First-principles data

Within PET-OMat-S (machine-learned potential), RhPt₂Sn (space group P4/mmm) is found to have a volume of 16.3 Å³ per atom.
Within DFT (r2SCAN), InAlBAs₃ (space group Pmn2₁) is found to have a bulk modulus of 79 GPa.
Within hybrid DFT (HSE06), Sn₃Ge₅ (space group R3m) (remark: doubtful: it includes the strain energy of another functional's geometry) is found to have an energy of formation of 0.09 eV per atom.
CuY2ScN (space group P4/mmm) was studied in hybrid DFT (HSE06) (remark: doubtful: it includes the strain energy of another functional's geometry), where its energy of formation equals -0.82 eV per atom.
CsKSeS (space group P3m1) was studied in DFT-PBEsol, where its shear modulus (Hill average) equals 8.07 GPa, its Young's modulus (Hill average) equals 20.74 GPa, its elastic constant C11 equals 30.03 GPa, its elastic constant C12 equals 16.46 GPa and its elastic constant C13 equals 9.69 GPa.
ZnCdAs₂O₇ (space group Cc) was studied in r²SCAN+rVV10, where its hole mass (harmonic mean over directions) equals 1.544 m_e.
Mg2AlGeP (space group P21/m) was studied in HLE17, where its density of states within about 0.2 eV of the Fermi level equals 0.099 states/eV per atom.
Within PBEsol+D3(BJ), CaHgSe₂ (space group R3̄m) is found to have a volume of 23.5 Å³ per atom.
Within OFR2, Sc₃ZrO (space group Pm3̄m) (in the Y₃ZrO lattice) is found to have a density of states within about 0.2 eV of the Fermi level of 1.854 states/eV per atom.
Within vdW-DF3-opt1, Al₃PSb₂ (space group P3m1) is found to have an energy of formation of -0.27 eV per atom.
Sr₂Si₃Al₅ (space group P4̄m2) was studied in optB88-vdW (remark: doubtful: it includes the strain energy of another functional's geometry), where its energy of formation equals -0.23 eV per atom.
Ba₂La₂O₅ (space group C2/m) (in the Ba₂Y₂O₅ lattice) was studied in DFT (r2SCAN), where its lowest optical phonon at the zone centre (negative if imaginary) equals 86.82 cm⁻¹.
1T-platinum(IV) selenide (uniaxial strain ∥ [112̄0]: +1.5%, transverse dimensions constant) was studied in HSE06+D3(BJ) (remark: doubtful: it relaxed to a cell whose proportions differ from the given one's by over 8%; without LO-TO splitting), where its top optical phonon equals 239 cm⁻¹.
Within DFT (LDA), sodium tetraselenoantimonate (Na₃SbSe₄) (space group I4̄2m) is found to have a calculated smallest direct gap of 1.520 eV.
Within DFT (r2SCAN), RuNi2Ge3 (space group P4/mmm) is found to have a density of states within about 0.2 eV of the Fermi level of 0.293 states/eV per atom.
Within hybrid DFT (HSE06), Ag2HgCl2Br2 (space group C2) (+3.38% shear strain between [001] and [010]) is found to have a calculated smallest direct gap of 2.553 eV.